Q: What does HSE06@PBE give for the (100) surface of CaZnBiF [P4/nmm] (8.4 Å film)?
A: The computed energy band gap is 0.55 eV.